Computed values

| Formula | Symmetry | System | Method | Remark | Isotropic ¹⁷O hyperfine coupling a [MHz] | Axial ¹⁷O hyperfine coupling b (A∥ = a + 2b) [MHz] | Quadrupole coupling eQVzz/h of ¹⁷O [MHz] | Net spin on the atom (in its Voronoi cell) [electrons] |
|---|---|---|---|---|---|---|---|---|
| polar orthorhombic HfO2 | Pca21 | Si_Hf-v_O pair, charge -1, spin 1/2, on the O site with 3 Hf at a mean 2.10 Å, about C1 symmetry, nucleus: O with 1 Si at 1.74 Å and 2 Hf at 2.07 to 2.20 Å, 1.74 Å from the atom with the most spin | PBEsol on HSE06 geometries | the electron may be partly the host's own | -3.87 | -4.14 | -3.35 | 0.040 |
| α-Al2O3 | R-3c | Hf_Al-v_Al pair, charge -3, spin 1/2, about C1 symmetry, nucleus: O with 3 Al at 1.84 to 1.91 Å and 1 Hf at 2.11 Å, 2.11 Å from the atom with the most spin | PBEsol on HSE06 geometries | - | 3.77 | -5.42 | 2.51 | 0.072 |